At the LC-ωPBE-D3(BJ)/SMD//B3LYP-D4 level, the aqueous cleavage of the Si-N bond of SiF3-NHSi(OH)3 (a cluster model of silicon nitride) by water (3 further explicit waters, in pure water, associative path) (remark: this method missed its lab check; no saddle was found, so a constrained structure stands in for it) shows a Gibbs free energy of the fourth transition state (Si-N bond cleavage) relative to the separated reactants at 25 °C of -8.6 kJ mol⁻¹.

At the r2SCAN meta-GGA level, B diffusion along the coincident-site Cu(111)/TaN(0001) heterointerface (N-terminated, WC-type TaN) (commensurate 4:3 interface supercell, rotated 30°, TaN strained -0.6%/-0.6%) (remark: this method missed its lab check; an idealized interface) shows a Q ∥ [-101] (incl. any defect formation) of 1.40 eV, a Q ∥ [1-21] (incl. any defect formation) of 1.40 eV, an activation energy difference relative to bulk diffusion, along the easiest direction of 0.44 eV and a ΔQ + E_seg for the direction of lowest activation energy, with ΔQ = Q_gb − Q_bulk of -1.04 eV.

According to optB86b-vdW, a bilayer of GaSe-type GaInS2 (S-In-Ga-S from the bottom) on PtSe2 midway between AbC AccA and AbC BaaB stacking (sites labeled bottom to top, uppercase for anions and lowercase for cations, strained to the same lattice parameter) (remark: not checked against measurements) has an electrostatic potential step Δφ across the slab (vacuum above minus below) of 369.6 mV.

At the r2SCAN+rVV10 level, the reaction Si-O + H2S → Si-SH + H-O of one molecule with one Si-O bond in OH-containing amorphous SiO₂ (OH/Si molar ratio 1/6, cell composition Si₃₆O₇₅H₆) (once reacted, at one 1.61-Å bond, selected as giving a low product energy, whose attacked Si carries 4 O and whose leaving O carries 2 Si set at 141° to the bond) (remark: the glass is a bond-switching model) shows a Si–O distance (attacked atom to leaving atom) of 3.11 Å, a Si(attacked)–S(molecule) distance of 2.12 Å, an interatomic distance between the reacting molecule's S and the migrating H of 3.09 Å and a distance between the leaving O and the transferred H of 0.98 Å.

At the optB86b-vdW on r2SCAN geometries level, the point defect K_{Ta} in tantalum nitride (No. 189) (energetically preferred site among the inequivalent ones) (remark: not checked against measurements; may not be converged with the cell's size) shows a defect formation energy of dissolved K, chemical potentials fixed by bulk K and bulk Ta of 4.84 eV.

At the optB88-vdW//rev-vdW-DF2 level, cyclo[C(CHCH)CHCHCHCH]* → cyclo[C(CHC)CHCHCHCH]* + H* on Al/Ru-terminated RuAl(110) (remark: the same calculation in rev-vdW-DF2 missed its lab check) shows an activation energy from the adsorbed reactant of 0.68 eV.

According to r2SCAN+rVV10, InMe3 adsorbed on fluorinated MgO(111), with 13.1 bridging F per nm² (associative (non-dissociative) adsorption at 1.09 nm⁻²) has a substrate deformation energy E_def,sub of 0.02 eV, a distortion energy of the adsorbate, E_dist,ads of 0.01 eV, an adsorbate-surface interaction energy E_int at the adsorbed geometry of -0.50 eV and a nonlocal correlation contribution to the adsorption energy (dispersion) of -0.31 eV.

At the DD-PBE0 on HSE06 geometries level, Re on Ga's site in InGaZnO4 (P2/m) (Ga and Zn ordered in rows, charge +1, spin 3/2, about C1 symmetry, nucleus: Zn with 4 O at 1.95 to 1.98 Å, 3.52 Å from the atom with the most spin) shows a ⁶⁷Zn quadrupolar coupling constant C_Q of -8.01 MHz and a site spin magnetisation (Voronoi-cell integration) of 0.013 electrons.

According to harmonic transition-state theory on RPBE//rev-vdW-DF2, the reaction Ni(Me-amd)2* → Ni(CH3NC(CH3)NCH2)(Me-amd)* + H* on Ni/Si-terminated NiSi(111) precovered with 3.9 I per nm² (1.54 nm² cell, Me-amd: N,N'-dimethylacetamidinate) (remark: the barrier may be far too high, as the path may not begin at the reactant's lowest pose; the layer rearranges into a higher form than its reference, and a lower one may exist; may be too fast, as any rise to the separated fragments isn't counted) has a log10 of the reactive sticking probability at 300 °C, assuming no blocking by the layer of -19.5.

According to r2SCAN on r2SCAN+rVV10 geometries, one triplet O2 molecule in amorphous Sc2O3 (at one cell's lowest site, centred 2.09 Å from the nearest atom of the undisturbed glass, closest contact O to O 2.22 Å) (remark: not checked against measurements; a learned potential made the glass; the search can miss sites where the gas takes an electron or reacts; the gas is partly an ion, which semilocal DFT favours; some of the gas's spin passes to the glass) has a solution energy (relative to the free gas, negative if bound) of 1.71 eV.

According to RPBE//rev-vdW-DF2, the reaction AlF3* → AlF2* + F* on Al-terminated D023-ZrAl3(110) (remark: this method puts whole depositions too far uphill) has a reaction energy E_rxn, non-interacting separate adsorbates of 0.27 eV.

At the PBEsol ΔSCF on r2SCAN+rVV10 geometries level, a C atom (bonded to 3 H and N; one of 8 alike) of intact adsorbed Zr(NMe2)4 on α-cristobalite SiO₂(101) at a surface fluorine coverage of 4.9 nm⁻² (θ = 0.61 nm⁻²) (remark: not checked against measurements; at best metastable, as a reacted form is lower) shows a ΔE_B(C 1s) referenced to the mean of 8 C atoms bonded to 3 H and N in gas-phase TDMAZ of 0.49 eV.

At the r2SCAN meta-GGA level, the point defect Cu_{Al} in corundum (alumina) (μ_tot(q = -1) = 1 μB, μ_tot(q = -2) = 0 μB) (remark: such values missed their lab check) shows a structural relaxation energy of the q = -1 state from the atomic positions of the q = -2 state of 1.56 eV, a Huang–Rhys factor in charge state -1, starting from the geometry of charge state -2 of 41, an effective phonon frequency ħΩ for charge state -1 in the -1/-2 configuration coordinate diagram of 31 meV, a structural relaxation energy of the q = -2 state from the atomic positions of the q = -1 state of 1.50 eV, a Huang–Rhys factor in charge state -2, starting from the geometry of charge state -1 of 50 and an effective phonon frequency ħΩ for charge state -2 in the -1/-2 configuration coordinate diagram of 24 meV.

According to binary-encounter-Bethe (BEB) theory on G0W0 levels//ωB97X-D3(BJ), gaseous Ir(C2H4)(CO) (name: carbonyl(ethylene)iridium) (remark: not checked against measurements) has a total EI cross section (8 eV) of 0.0346 Å², a total EI cross section (10 eV) of 0.874 Å², a total EI cross section (12 eV) of 2.16 Å², a total EI cross section (15 eV) of 4.12 Å², a total EI cross section (20 eV) of 7.52 Å² and a total EI cross section (30 eV) of 12.3 Å².

According to r2SCAN+rVV10, lanthanum-doped ZrO₂, antipolar orthorhombic phase (Pbca), 12.5% of cation sites doped, 3.12% of oxygen sites vacant as compensation (ε_xx = ε_yy = +2% referred to the polar phase's (111) plane, this phase's own lowest-energy orientation, one SQS realization, Zr₂₈La₄O₆₂) has an effective coordination number around La of 7.1, an average bond length of La of 2.444 Å, an effective coordination number around Zr of 6.5, an average bond length of Zr of 2.154 Å, an effective coordination number around O of 3.3 and an average bond length of O of 2.169 Å.

According to r2SCAN meta-GGA, an O atom (bonded to 4 In; 3.78 Å from the defect) at interstitial H (charge -1; as a hydroxyl; nearest metals Zn at 2.5 Å, In at 2.7 Å, In at 2.9 Å, In at 2.9 Å and In at 3.1 Å) in amorphous indium-zinc oxide (5:1 In:Zn) (remark: not checked against measurements; a learned potential made the glass; it may ionize in a larger cell; metals trap two of the electrons, and in HSE06 such forms are almost never as stable as charge +1; includes a lasting rearrangement of the glass; without the cell's charged background, about 0.2 eV higher per unit of positive charge; with the core hole its sign may differ) has an initial-state O 1s core-level shift (CLS) from the mean O binding energy in the defect-free film of 0.07 eV and an initial-state O 1s core-level shift (CLS) from the same atom's binding energy in the pristine structure of -0.12 eV.

According to CCSD(T)//ωB97X-D3(BJ), the gas-phase dissociative electron attachment e⁻ + LaEt2(OH) → LaEt(OH) + C2H5⁻ (remark: not checked against measurements) has a thermochemical reaction threshold ΔE(0 K) of 2.74 eV.

At the HSE06 on r2SCAN geometries level, a Ga atom (with a share of the trapped electrons; neighbours O at 1.87, 1.88 and 2.10 Å; nearest metal Zn at 2.62 Å; 1.49 Å from the defect) at an O vacancy (charge 0; the missing O was bonded to 1 Ga and 2 Zn; nearest metals Ga at 1.5 Å, Zn at 1.6 Å, Zn at 1.8 Å, Zn at 2.9 Å and Zn at 3.8 Å) in amorphous Ga-Zn oxide (Ga:Zn = 1:1) (remark: such values missed their lab check; a learned potential made the glass; the sign means little, as η is near 1) shows a gallium-71 quadrupolar coupling C_Q of -29.5 MHz and a η_Q of 1.

At the r2SCAN+rVV10 level, a substrate-free Hf₀.₅Zr₀.₅O₂ film with a thickness of 4 cation layers, cut parallel to the (100) plane of the polar Pca21 crystal (polar along c, Hf and Zr ordered in alternate layers, after adsorption of 2 H₂O on each face of the 26 Å² cell) (remark: not checked against measurements) shows a mean M–(μ_1-H₂O) distance on the P+ side of 2.31 Å and a mean q_Bader of H₂O bound to 1 cation (P+ surface) of 0.02 e.

At the HSE06 hybrid DFT level, the point defect Ni_{Zr} in m-zirconia (charge -1, spin 1/2, about C1 symmetry, nucleus: O with 1 Ni at 2.00 Å and 3 Zr at 2.18 to 2.30 Å, 2.0 Å from the atom with the most spin) shows a ¹⁷O isotropic hyperfine coupling constant of -2.77 MHz, a uniaxial hyperfine constant b of the oxygen-17 nucleus (A∥ = a + 2b) of 5.94 MHz, an e²qQ/h for ¹⁷O of -3.96 MHz, a quadrupolar asymmetry parameter η_Q of 0.15, a site spin magnetisation (Voronoi-cell integration) of -0.040 electrons and an atomic p spin population ρ_p (PAW sphere) of -0.035 electrons.

According to r2SCAN meta-GGA, interstitial C in Ta2N (P-31m) (another low site, C next to 6 Ta, host N displaced off the lattice sites, 2.14 Å from the nearest ideal Ta site) has a ħω_min of the three C normal modes (frozen host) of 82 meV, a second-lowest of the three local vibrational mode energies of C (host atoms fixed) of 84 meV and a vibrational quantum hν of C in a rigid host (stiffest of three modes) of 84 meV.

According to HSE06 ΔSCF, an N atom (bonded to 4 Ga at 1.91 to 1.99 Å; 2.3 Å from the defect's centre; 3.6 Å into the GaN from the interface at the N face (000-1) of GaN) at interstitial H (charge -1; 2.3 Å into the GaN from the interface at the N face (000-1) of GaN) in a stack of pseudomorphic Al₀.₂₅Ga₀.₇₅N/GaN(0001) (remark: atoms' shifts narrowly missed their lab check; one small model of the interface; the alloy is an ordered stand-in) has a N 1s core-level shift relative to the same atom in the defect-free structure of -0.60 eV.

According to r2SCAN meta-GGA, HfO₂:Ba (Pca2₁, 6.25% cation-site substitution, 3.12% of O sites vacant for charge balance) (ε_xx = ε_yy = -2% referred to the polar phase's (111) plane, this phase's own lowest-energy orientation, one SQS realization, Hf₃₀Ba₂O₆₂) (remark: not checked against measurements) has a relative energy with respect to the ferroelectric Pca2_1 film of 0.0 meV per formula unit.

According to HISS, carbon at an interstitial site near the interface of nitrided SiO₂ with the polar basal faces of 4H-SiC (0.6 Å into the amorphous SiO2 from interface 2, the C face, (000-1), of 4H-SiC against nitrided SiO2, bonded to 2 C at charge +2, bonded to 1 C + 3 Si at charge -2, Fermi level at the VBM of 4H-SiC, against graphite) (remark: one site in one model; includes a wider rearrangement of the stack; its depth differs with its charge; not checked against measurements) has a defect formation energy E_f for q = +2 of 0.58 eV and a defect formation energy E_f for q = -1 of 5.29 eV.